Computed values

Within r2SCAN, Ga8 Ge1 [Fmmm] is found to have a states at the Fermi level of 0.39 per eV per atom.
Cu10 Hf1 La1 [Pmmm] was studied in r2SCAN, where its interband ε2 (0.5 eV) equals 102, its interband ε2 (0.75 eV) equals 63, its interband ε2 (1 eV) equals 38, its interband ε2 (1.25 eV) equals 23, its interband ε2 (1.5 eV) equals 15 and its interband ε2 (2 eV) equals 12.
Nb6 Pt1 Ta5 [Immm] was studied in r2SCAN, where its interband ε2 (3 eV) equals 16 and its interband ε2 (5 eV) equals 17.
CaFe3Si2 [P63/mmc] was studied in r2SCAN, where its mean Bader basin volume (Ca) equals 14.2 Å³, its mean Bader basin volume (Fe) equals 13.5 Å³ and its mean Bader basin volume (Si) equals 19.8 Å³.